Computed values

compound, space group, system, method, calculated electronic band gap [eV]
TaCo8(101) slab, "I4/mmm, #139", 9.6 Å film, HSEsol, 0.00